DFT results

We ran HSE06-D3//r2SCAN+rVV10 on N2O adsorbed on bare α-quartz SiO2(0001), closed by siloxane bridges (coverage 0.70 per nm², intact) (remark: not checked against measurements) and found that its adsorption energy E_ads (negative = exothermic) is -0.22 eV. When COS adsorbed on fluorinated α-Al2O3(0001), with 15.3 bridging F per nm² (coverage 0.73 per nm², intact) is calculated with ωB97M-V//r2SCAN+rVV10 (remark: not checked against measurements), the adsorption energy E_ads (negative = exothermic) is -0.21 eV.